Simulation summary

* gaseous AuCl2, name: gold dichloride: B2GP-PLYP-D3(BJ)//ωB97X-D3(BJ) (remark: not checked against measurements) vertical IP 10.91 eV, electron affinity at the fixed neutral geometry 4.38 eV, adiabatic electron affinity Eea 4.47 eV, vertical detachment energy of the anion 4.66 eV
* SiH2-Si + OH⁻ reaction in water (Si–Si cleavage, (100)-like edge of the H-capped Si10 cage), associative pathway, 3 additional explicit waters, etchant concentration 1 mol/L: r²SCAN-D4/SMD//B3LYP-D4 (remark: this method missed its lab check) ΔG(separated reactants → product complex) at 25 °C -45.3 kJ/mol
* HI(ads) → H(ads) + I(ads) on Mo(110) with 6.2 I atoms per nm² preadsorbed, 1.12 nm² surface supercell: rev-vdW-DF2 (remark: this method missed its lab check on clean surfaces' barriers; any barrier to entering the layer is left out) Ea,app (from the gas-phase reactant) -0.20 eV
* C2H5(a) → CH3CH(a) + H(a) on Al3Sc(111)-Al/Sc: harmonic transition-state theory on optB88-vdW//rev-vdW-DF2 (remark: the same calculation in rev-vdW-DF2 missed its lab check on barriers) decadic logarithm of the forward rate coefficient in s⁻¹ at 200 °C 4.5, decadic logarithm of the forward rate coefficient in s⁻¹ at 300 °C 6.0, decadic logarithm of the forward rate coefficient in s⁻¹ at 400 °C 7.0, lg(k_rev/s⁻¹) at 300 °C, site-normalised, unit coverages 2.0
* tetragonal (P42/nmc) ZrO2 with La on 18.8% of the cation sites and compensating vacancies on 4.69% of the O sites, stress-free, one quasi-random Zr26La6O61 cell: r2SCAN (remark: the same calculation in r2SCAN+rVV10 missed its lab check; the tetragonal cell is distorted, and is tetragonal only on average; nearer to cubic than to tetragonal) energy relative to the m-phase -87.4 meV per formula unit
* amorphous Si2N2O substrate exposing 1.7 NH2, 3.4 OH and 3.4 NH sites per square nanometer, reaction O-H* + Si3H8 → O-SiH2(SiH3)* + SiH4, 1.18 nm² surface unit cell: r²SCAN+rVV10 (remark: not checked against measurements; its edge-sharing tetrahedra may be unusually reactive; one patch of a glass that a learned potential made; the slab has a lower form) reaction energy to the adsorbed products, relative to the separated reactants -1.19 eV, ΔE, separated reactants → separated products -1.14 eV, energy required to desorb the gaseous product 0.05 eV
* gas-phase dissociation WOF4(NHMe2) → WOF4 + HNMe2: PBE0-D3(BJ)//ωB97X-D3(BJ) (remark: not checked against measurements) bond dissociation energy at 0 K 1.17 eV
* 4H-silicon carbide, hydrogen interstitial paired with the oxygen interstitial, 4H polytype, charge 0, spin 1/2, about C1 symmetry, nucleus: C with 4 Si at 1.87 to 1.90 Å, 4.57 Å from the atom with the most spin: r²SCAN on HSE06 geometries (remark: this charge is never the stable one; in a test radical the isotropic part was over 25% off the all-electron value) isotropic ¹³C hyperfine coupling constant 23.5 MHz, b(¹³C) (where A∥ = a + 2b) 1.22 MHz
* non-crystalline In-Zn oxide of metal composition In:Zn = 1:5, O atom (bonded to 3 In and 1 Zn; 2.66 Å from the defect) at an O vacancy holding two H (charge 0; as two H on metals; the missing O was bonded to 1 In and 3 Zn; nearest metals Zn at 2.0 Å, Zn at 2.1 Å, In at 2.4 Å, Zn at 2.6 Å and Zn at 2.6 Å): LAK on r²SCAN geometries (remark: such values missed their lab check; a learned potential made the glass) ¹⁷O quadrupole coupling C_Q (eQV_zz/h) 2.76 MHz
* isolated neutral H–Pb atom pair, most stable electronic state found, E = 0 for the dissociated atoms: scalar-relativistic Hartree-Fock (remark: not checked against measurements) interaction energy at a separation of 0.3 Å 558.1 eV, interaction energy at a separation of 0.35 Å 387.7 eV, interaction energy at a separation of 0.4 Å 276.0 eV
* Co/1T-SnS2 monolayer with one upper-face S monovacancy (one Co atom, no substrate), adsorption from the upper side, relaxed: r²SCAN+rVV10 (remark: this method missed its lab check) height above the mid-plane of the sheet 1.99 Å
* Hf0.5Zr0.5O2:(La,F) in the polar Pca2₁ phase, 6.25% cation-site La and 3.12% anion-site F, zero stress, single Hf15Zr15La2O62F2 SQS, homogeneous polarization switching via Pbcm, O ions crossing the cation planes: r²SCAN+rVV10 (remark: this method missed its lab check; real films switch at far lower fields) Ec,int from the path's maximum slope, forward direction 15.8 MV/cm, intrinsic coercive field from the maximum slope of the switching path, backward 15.0 MV/cm